r²SCAN run on Sc5Sn2Sb2 (space group Cmce) (remark: metallic, and in good metals electrons carry most of the heat) finished: ratio of bulk modulus to shear modulus = 1.84, v_l = 4.83 km/s, sound velocity v_T (shear mode) = 2.71 km/s, average sound velocity = 3.02 km/s, Debye temperature = 312 K, minimum lattice contribution to the thermal conductivity = 0.69 W/(m K)
r2SCAN+rVV10 run on rhombohedral Ag8BiTe6 (space group R-3) finished: DOS-weighted average of E − E_F over occupied Te 5s states = -10.92 eV, occupation n_5p per Te atom = 4.5, DOS-weighted average of E − E_F over occupied Te 5p states = -2.39 eV
r²SCAN run on tetragonal PdAu2Zn3 (space group P4/mmm) finished: shear modulus G = 26.4 GPa, Young's modulus (Y) = 74.6 GPa, lateral contraction ratio ν = 0.41, density ρ = 12.8 g/cm³, bulk modulus (K) = 141 GPa, universal anisotropy factor A_U = 6.5
r²SCAN run on tetragonal ZrW4Mo5 (space group P4/mmm) finished: maximum ρλ over the transport axes = 17.6 ×10⁻¹⁶ Ω m²
r2SCAN+U run on triclinic MgCo4P12O36 (space group P1) finished: E_hull = 60 meV/atom, density ρ = 3.16 g/cm³
r2SCAN shifted to the HSE06 gap run on rhombohedral MgAl2TiO6 (space group R3) finished: RI at 589 nm (polarization ⊥ c) = 1.97, c-axis refractive index at 589 nm = 1.91
r²SCAN run on orthorhombic Nb2Co2Zn (space group Immm) finished: mean atomic volume = 14.0 A^3/atom
r²SCAN run on K6Cu2O5 (space group C2/m) finished: Cu–O nearest-neighbor distance = 1.84 Å, K–O nearest-neighbor distance = 2.57 Å
r²SCAN run on monoclinic MnPd8Cu2 (space group C2/m) finished: 44 component of the elastic stiffness tensor in Voigt notation = 83.2 GPa, 55 component of the elastic stiffness tensor in Voigt notation = 36.2 GPa, 66 component of the elastic stiffness tensor in Voigt notation = 87.0 GPa, 15 component of the elastic stiffness tensor in Voigt notation = -20.0 GPa, 25 component of the elastic stiffness tensor in Voigt notation = 6.5 GPa, 35 component of the elastic stiffness tensor in Voigt notation = 15.4 GPa
r2SCAN+rVV10 shifted to the HSE06 gap run on orthorhombic C4H7NO5 (space group P2_12_12_1) finished: n_∞ = 1.61, electronic contribution to the dielectric constant = 2.60, n(589 nm) = 1.63, birefringence in the long-wavelength limit = 0.039, 589 nm birefringence = 0.042, Abbe no. = 62
r²SCAN run on BaNi3P3 (space group Pm-3n) finished: barium 5d density of states at the Fermi energy per eV per barium atom = 0.27, nickel 3d density of states at the Fermi energy per eV per nickel atom = 0.76, phosphorus 3p density of states at the Fermi energy per eV per phosphorus atom = 0.55
r2SCAN+rVV10 run on monoclinic Ba3Cu2As4 (space group C2/m) finished: occupation n_4p per As atom = 4.3, DOS-weighted average of E − E_F over occupied As 4p states = -2.73 eV
r2SCAN shifted to the HSE06 gap run on rhombohedral LiTbS2 (space group R-3m) (remark: 4f levels left out) finished: threshold energy for direct absorption of 1 per micrometer = 3.87 eV, computed blueshift of the absorption onset from the bandgap = 1.07 eV, threshold energy for direct absorption of 10 per micrometer = 3.91 eV, α at 589 nm (direct transitions only) = 0.00 per μm, maximum theoretical PV efficiency for a 0.5-micrometer-thick absorber (direct absorption only) = 0.1 %
r2SCAN shifted to the HSE06 gap+SOC run on cubic Bi2(CO3)3 (bismuth(III) carbonate) (space group I2_13) finished: n_∞ = 1.88, electronic contribution to the dielectric constant = 3.55, n(589 nm) = 1.94, Abbe no. = 20, threshold energy for direct absorption of 1 per micrometer = 4.36 eV, computed blueshift of the absorption onset from the bandgap = 0.06 eV
r²SCAN run on tetragonal Mg2In5 (space group P4/mbm) finished: imaginary dielectric function ε_2 (interband only) at 3 eV = 6.6, imaginary dielectric function ε_2 (interband only) at 5 eV = 1.5
HSE06 run on orthorhombic NiMoO(PO4)2 (space group Pnma) finished: computed smallest direct gap = 2.42 eV
r2SCAN+rVV10 run on triclinic AgHg5O6 (space group P-1) finished: magnetic moment per atom = 0.00 μB per atom
r²SCAN run on Ba8PtP2 (space group C2/m) finished: local magnetic moment on P = 0.04 μB
r²SCAN run on orthorhombic La2NiScS5 (space group Cmc2_1) finished: shear modulus G = 40.5 GPa, Young's modulus (Y) = 104 GPa, lateral contraction ratio ν = 0.29, density ρ = 4.78 g/cm³, bulk modulus (K) = 81.8 GPa, universal anisotropy factor A_U = 0.25
r2SCAN+U run on Sr2CoTiO6 (space group P4/mmm) finished: strontium 4d density of states at the Fermi energy per eV per strontium atom = 0.001, cobalt 3d density of states at the Fermi energy per eV per cobalt atom = 0.14, titanium 3d density of states at the Fermi energy per eV per titanium atom = 0.021, oxygen 2p density of states at the Fermi energy per eV per oxygen atom = 0.088
r2SCAN+U run on Cu7V6O19 (space group P-1) finished: V–O nearest-neighbor distance = 1.66 Å, Cu–O nearest-neighbor distance = 1.99 Å
r²SCAN run on Cs2Sr(TeO3)2 (space group R-3m) finished: magnitude of e²qQ/h at the O site = 6.41 MHz, highest pure quadrupole resonance frequency of oxygen = 1.91 MHz
r²SCAN run on cubic RhIrZnGe (space group F-43m) finished: imaginary dielectric function ε_2 (interband only) at 3 eV = 14, imaginary dielectric function ε_2 (interband only) at 5 eV = 7.5
r2SCAN+rVV10 run on cubic Rb2SiBr6 (space group Fm-3m) finished: occupation n_4p per Rb atom = 6.0, occupied Rb 4p band center relative to the valence band maximum = -9.39 eV, occupation n_3p per Si atom = 2.2, occupation n_4p per Br atom = 5.4, occupied Br 4p band center relative to the valence band maximum = -1.69 eV